* Ca2TiPd3Sb4 [P-4m2], neutral Sb-on-Pd antisite (4-fold site), 30-atom cell, from the pure elements: PET-OMat-S (machine-learned potential) E_f 1.87 eV
* ordered CdS0.125Se0.875 [P3m1]: DD-RSH-CAM+SOC calculated width of the largest electronic gap close to E_F 1.845 eV, calculated energy gap between occupied and unoccupied states 1.845 eV